monoclinic hafnium(IV) oxide (P21/c, no. 14), Ta incorporated on the Hf sublattice neighboring Y incorporated on the Hf sublattice (Ta_{Hf}–Y_{Hf}), charge -1, spin 1/2, about C1 symmetry, nucleus: Y with 7 O at 2.17 to 2.36 Å, part of the defect, 3.31 Å from the atom with the most spin / DFT-HSE06 (remark: hardly checked against measurements for such a metal; the isotropic part lacks core polarization) / ⁸⁹Y isotropic hyperfine coupling constant: -1.25 MHz / Y-89 axial HFCC b (A∥ = a_iso + 2b): -0.15 MHz
bixbyite yttrium sesquioxide, Ca incorporated on the Y sublattice neighboring N incorporated on the O sublattice (Ca_{Y}–N_{O}), charge +2, spin 1, on the Y site with 6 O at a mean 2.28 Å, about C1 symmetry, nucleus: Y with 5 O at 2.16 to 2.31 Å and 1 N at 2.70 Å, 2.7 Å from the atom with the most spin / DD-PBE0 on HSE06 geometries (remark: the isotropic part lacks core polarization) / ⁸⁹Y isotropic hyperfine coupling constant: -2.69 MHz / Y-89 axial HFCC b (A∥ = a_iso + 2b): -1.03 MHz
wurtzite aluminium nitride, Y incorporated on the Al sublattice neighboring a N monovacancy (Y_{Al}–V_{N}), charge 0, spin 1/2, about Cs symmetry, nucleus: Y with 4 N at 2.16 to 2.85 Å, part of the defect and with the most spin / DD-PBE0 on HSE06 geometries (remark: hardly checked against measurements for such a metal; the orbital term is left out, and may be large; the isotropic part lacks core polarization) / ⁸⁹Y isotropic hyperfine coupling constant: -6.12 MHz / Y-89 axial HFCC b (A∥ = a_iso + 2b): -6.56 MHz
monoclinic zirconium(IV) oxide (P21/c, no. 14), Hf incorporated on the Zr sublattice neighboring Y incorporated on the Zr sublattice (Hf_{Zr}–Y_{Zr}), charge +1, spin 1, about C1 symmetry, nucleus: Y with 7 O at 2.17 to 2.37 Å, part of the defect, 2.37 Å from the atom with the most spin / PBEsol on HSE06 geometries (remark: the isotropic part lacks core polarization) / ⁸⁹Y isotropic hyperfine coupling constant: 2.21 MHz / Y-89 axial HFCC b (A∥ = a_iso + 2b): -0.21 MHz
rutile tin(IV) oxide (P42/mnm, no. 136), Y incorporated on the Sn sublattice (Y_{Sn}), charge +1, spin 1, about C2v symmetry, nucleus: Y with 6 O at 2.12 to 2.40 Å, part of the defect, 2.4 Å from the atom with the most spin / r2SCAN on HSE06 geometries (remark: the isotropic part lacks core polarization) / ⁸⁹Y isotropic hyperfine coupling constant: 4.30 MHz / Y-89 axial HFCC b (A∥ = a_iso + 2b): -0.04 MHz
ordered Hf0.5Zr0.5O2 (Pc, no. 7), Ga incorporated on the Hf sublattice neighboring Y incorporated on the Hf sublattice (Ga_{Hf}–Y_{Hf}), polar orthorhombic phase, Hf and Zr in alternate (001) planes, charge -1, spin 1/2, about C1 symmetry, nucleus: Y with 7 O at 2.15 to 2.52 Å, part of the defect, 2.52 Å from the atom with the most spin / DFT-HSE06 (remark: a lower, rearranged state exists; the isotropic part lacks core polarization) / ⁸⁹Y isotropic hyperfine coupling constant: -0.41 MHz / Y-89 axial HFCC b (A∥ = a_iso + 2b): -1.17 MHz
α-aluminum(III) oxide, Y incorporated on the Al sublattice neighboring a native O interstitial (Y_{Al}–O_{i}), charge +1, spin 1/2, about C1 symmetry, nucleus: Y with 10 O at 2.02 to 3.05 Å, part of the defect, 2.45 Å from the atom with the most spin / DD-PBE0 on HSE06 geometries (remark: the isotropic part lacks core polarization) / ⁸⁹Y isotropic hyperfine coupling constant: 5.75 MHz / Y-89 axial HFCC b (A∥ = a_iso + 2b): 0.29 MHz